DFT results

InGaZnO4 (amorphous), O atom (bonded to 2 In and 1 Ga; 3.02 Å from the defect) at an O vacancy holding one H (charge +1; as H on metal; the missing O was bonded to 3 In and 1 Zn; nearest metals Zn at 1.9 Å, In at 2.0 Å, In at 2.4 Å, In at 2.4 Å and Ga at 3.5 Å) by r2SCAN meta-GGA (remark: such values missed their lab check; a learned potential made the glass) -> oxygen-17 quadrupolar coupling C_Q 5.65 MHz, EFG asymmetry parameter η 0.10